Simulation summary

At the r²SCAN level, TaPd [No. 123] shows a (ρλ)_ab of 7.159 10⁻¹⁶ Ω m² and a ρ0λ along c of 7.518 10⁻¹⁶ Ω m².
According to GGA-PBEsol, TaAu₃ [No. 139] has a (ρλ)_ab of 15.95 10⁻¹⁶ Ω m² and a ρ0λ along c of 15.55 10⁻¹⁶ Ω m².
According to GGA-PBEsol, Mg₄IrCu [No. 97] has a (ρλ)_ab of 39.35 10⁻¹⁶ Ω m², a ρ0λ along c of 35.97 10⁻¹⁶ Ω m², a Poisson's ratio from the Hill-averaged bulk and shear moduli of 0.271, a polycrystalline P-wave velocity of 4.750 km/s, a transverse elastic wave velocity in the polycrystal of 2.663 km/s and a ΘD (elastic) of 337.5 K.
According to GGA-PBEsol, NbRhPtPd [No. 119] (at the lattice parameters of NbRhPtCu) has a (ρλ)_ab of 13.75 10⁻¹⁶ Ω m² and a ρ0λ along c of 9.396 10⁻¹⁶ Ω m².
According to GGA-PBEsol, LaNiZnGe₂ [No. 119] has a (ρλ)_ab of 19.11 10⁻¹⁶ Ω m², a ρ0λ along c of 22.60 10⁻¹⁶ Ω m², a Poisson's ratio from the Hill-averaged bulk and shear moduli of 0.301, a polycrystalline P-wave velocity of 4.718 km/s, a transverse elastic wave velocity in the polycrystal of 2.517 km/s and a ΘD (elastic) of 321.3 K.
According to GGA-PBEsol, Ti₃W₂Al [No. 123] has a (ρλ)_ab of 5.789 10⁻¹⁶ Ω m², a ρ0λ along c of 32.00 10⁻¹⁶ Ω m², a Poisson's ratio from the Hill-averaged bulk and shear moduli of 0.331, a polycrystalline P-wave velocity of 5.117 km/s, a transverse elastic wave velocity in the polycrystal of 2.574 km/s and a ΘD (elastic) of 343.1 K.
According to r²SCAN, GaInAs₂ [No. 166] has a (ρλ)_ab of 8.526 10⁻¹⁶ Ω m² and a ρ0λ along c of 9.014 10⁻¹⁶ Ω m².
At the r2SCAN+SOC level, Ta [Im-3m] (-1.5% biaxial strain in the (111) plane) shows a (ρλ)_ab of 4.318 10⁻¹⁶ Ω m², a ρ0λ along c of 4.206 10⁻¹⁶ Ω m², a total energy per atom referenced to zero strain of 8.156 meV/atom and an average in-plane stress (tensile positive) of -4.766 GPa.